crystal & symmetry & functional & remark & magnetic moment per atom [μ_B/atom] \\
\hline
Gd$_{12}$Mg$_{3}$Al$_{10}$Si$_{6}$O$_{48}$ & No. 1 & r²SCAN & the magnetic order is undecided & 0.0 \\
α-quartz-type gallium arsenate & - & r2SCAN+rVV10 & - & 0.0 \\